Q: What does r2SCAN+rVV10 give for Bi₂SiS₅ [P2₁/c, #14]?
A: The mean atomic volume is 24.4 Å3/atom.

Task: estimate the r2SCAN result for protactinium aluminum carbide (Pa₂AlC₂) [I4/mmm, #139].
Answer: total magnetic moment per atom 0.00 μB per atom

Q: What does r2SCAN give for lanthanum aluminum tungsten nitride (La₂AlWN₅) [P4₂/mbc, #135]?
A: The total magnetic moment per atom is 0.00 μB per atom.

Q: What does r2SCAN give for the Fe-Rh-In compound Fe₃Rh₄In [P4/mmm, #123]?
A: The bulk modulus B0 is 195 GPa.

Q: What does r2SCAN give for Y8MnFe4Sc3O24 [Cc]?
A: The stabilization energy of the best altermagnetic state over the best non-altermagnetic state is 7.7 meV per magnetic atom, the mean altermagnetic spin-splitting energy ⟨ΔE⟩ is 0.143 eV and the largest altermagnetic splitting between spin-up and spin-down bands is 0.47 eV.

Task: estimate the r2SCAN result for the Ti-Cr-Sn compound TiCrSn₄ [P6₂22, #180].
Answer: total magnetic moment per atom 0.00 μB per atom

Q: What does r2SCAN+U give for a gamma-Ni₂SiO₄(311) slab?
A: The E_surf is 1.96 J/m2.

Task: estimate the r2SCAN+rVV10 result for the Ba-Sr-Ag-Bi compound BaSrAg₂Bi₂ [Pnnm, #58].
Answer: enthalpy of formation -0.74 eV per atom

Q: What does r2SCAN give for indium nitride (In₂N) [P3̄m1, #164]?
A: The mean atomic volume is 19.3 Å3/atom.

Q: What does r2SCAN give for In4B [P4/mmm]?
A: The theoretical density is 6.73 g/cc, the cohesive energy per atom is 3.03 eV per atom and the DOS at the Fermi level is 0.37 per eV per atom.

Q: What does r2SCAN give for ZnAl₂SiO₆ [P3̄1m, #162]?
A: The total magnetic moment per atom is 0.00 μB per atom.

Q: What does r2SCAN+rVV10 give for MgSe [P-43m]?
A: The mean atomic volume is 28.4 Å3/atom.

Q: What does r2SCAN give for the Y-Zr-Fe-Ir compound YZrFe₂Ir₂ [Imm2, #44]?
A: The total magnetic moment per atom is 0.83 μB per atom.

Q: What does r2SCAN+rVV10 give for vanadium molybdenum selenide (V₂MoSe₆) [P6₃/mmc, #194]?
A: The mean atomic volume is 20.6 Å3/atom.

Q: What does G0W0 from HSE06 with spin-orbit coupling give for strontium gallium bismuth arsenide (SrGa₂BiAs) [P2₁/m, #11] (start: HSE06)?
A: The energy margin of the class assignment at the G0W0 level is 0.43 eV, the signed inversion gap at the G0W0 level (negative when bands are inverted) is -0.43 eV and the persistent inversion energy in the single-shot GW approximation is -0.43 eV.

Q: What does r2SCAN+rVV10 give for lead zinc sulfide (Pb₃Zn₂S₄) [R3̄m, #166]?
A: The mean atomic volume is 23.7 Å3/atom.

Q: What does r2SCAN+rVV10 give for CuTiSbS₄ [I4̄2d, #122]?
A: The mean atomic volume is 19.8 Å3/atom.

Task: estimate the r2SCAN result for NbVC2 [R-3m].
Answer: bulk modulus B0 288 GPa

Task: estimate the r2SCAN result for titanium niobium antimonide (Ti₃Nb₂Sb) [Ama2, #40].
Answer: enthalpy of formation -0.27 eV per atom

Q: What does PBEsol give for Zr₆MnRu₃Ga₂O₂ [R3̄m, #166]?
A: The total magnetic moment per atom is 0.09 μB per atom.

Q: What does r2SCAN give for molybdenum nitride (Mo₅N₄) [Cm, #8]?
A: The mean atomic volume is 10.7 Å3/atom.

Task: estimate the r2SCAN result for the (310) surface of TaRu3B [Pm-3m].
Answer: vacuum work function 4.54 eV

Q: What does r2SCANh give for calcium osmium oxide (CaOs₂O₆) [Pnma, #62]?
A: The calculated direct band gap is 1.43 eV, the theoretical density is 8.11 g/cc and the E_compound − E_competing phases is -43 meV atom⁻¹.

Task: estimate the r2SCAN result for SrMo2SnAs6 [P-1].
Answer: enthalpy of formation -0.40 eV per atom

Q: What does r2SCAN give for titanium tungsten nitride (TiWN₂) [P6₃/mmc, #194]?
A: The G is 163 GPa and the elastic modulus (E) is 420 GPa.

Q: What does r2SCAN+U give for BaMnCrO6 [P1]?
A: The theoretical density is 4.38 g/cc and the E_compound − E_competing phases is 74 meV atom⁻¹.

Q: What does revTPSS give for the Mg-Pd-Pt compound Mg₂PdPt [I4/mmm, #139]?
A: The total magnetic moment per atom is 0.00 μB per atom.

Q: What does r2SCAN+rVV10 give for bismuth magnesium telluride (Bi₂Mg₁₀Te₇) [C2, #5]?
A: The theoretical density is 4.13 g/cc, the E_compound − E_competing phases is 36 meV atom⁻¹ and the cohesive energy per atom is 2.95 eV per atom.

Task: estimate the r2SCAN+U result for Na₄Mn₃SiO₇ [P3, #143].
Answer: largest atomic magnetic moment 3.92 μ_B, Js 0.00 T and FM stabilisation energy against the most favourable competing order -103 meV per magnetic atom

Q: What does HSE06 give for thallium lanthanum oxide (TlLaO₃) [P6₃/mmc, #194]?
A: The mean atomic volume is 16.4 Å3/atom.

Task: estimate the r2SCAN result for a (0001) slab of rhenium boride (Re₃B) [R3̄c, #167].
Answer: E_surf 2.85 J/m2

Q: What does r2SCAN give for P2O3F4 [C2/c]?
A: The total magnetic moment per atom is 0.00 μB per atom.